Simulation summary

WMoS2Se2 (P-6m2), -1% biaxial strain in the (0001) plane by PBE+D3(BJ) -> strain along the (0001) plane normal 0.368 %
Ce2ZrO6 (P-3m1), +0.8% (0001) biaxial strain by PBE -> strain along the (0001) plane normal -0.899 %
51R-silicon carbide, +1% (0001) biaxial strain by r2SCAN -> strain along the (0001) plane normal -0.165 %
Bi5AsSe3Te3 (P3m1), +1% biaxial strain in the (0001) plane by PBE+D3(BJ) -> strain along the (0001) plane normal -1.165 %
In2GaAlN4 (P3m1), +1.6% (0001) biaxial strain by PBEsol -> strain along the (0001) plane normal -0.975 %
Al2CS (R3m), -3% biaxial strain in the (0001) plane by PBE -> strain along the (0001) plane normal 1.241 %
La4HfTi3O14 (R-3m), -3.6% (0001) biaxial strain by PBE -> strain along the (0001) plane normal 3.337 %
CaGa2 (P63/mmc), -1% (0001) biaxial strain by r2SCAN -> strain along the (0001) plane normal 0.849 %
SnHfO3 (R-3), -1.5% (0001) biaxial strain by rev-vdW-DF2 -> strain along the (0001) plane normal 1.781 %
Y2LuScO6 (P3m1), +1.5% (0001) biaxial strain by PBE -> strain along the (0001) plane normal -1.648 %
ordered PbTe0.5S0.5 (R-3m), +1.5% (0001) biaxial strain by PBE -> strain along the (0001) plane normal -1.542 %
In2ScAlN4 (R3m), +0.5% (0001) biaxial strain by PBEsol -> strain along the (0001) plane normal -0.243 %
NiTiCl6 (R3), +1.5% (0001) biaxial strain by rev-vdW-DF2 -> strain along the (0001) plane normal -0.570 %
Ti3Pb (P63/mmc), +1.2% biaxial strain in the (0001) plane by r2SCAN -> strain along the (0001) plane normal -0.828 %
Zr4SSe6Te (P3m1), -0.5% biaxial strain in the (0001) plane by PBE+D3(BJ) -> strain along the (0001) plane normal 0.207 %
Cr2SbTe (P-6m2), +2.4% (0001) biaxial strain by r2SCAN -> strain along the (0001) plane normal -1.892 %